Simulation summary

Task: estimate the DFT (r2SCAN) result for Ge substituting for Si (9-fold site) in Sc2ZrNi4Si4 in Immm (25% Ge).
Answer: cell length a 3.828 angstrom, b-axis lattice constant 6.442 angstrom, c-axis length 12.68 angstrom, average distance from the dopant site to its 9 nearest neighbors 2.678 angstrom and relative variation of the volume per atom 1.297 %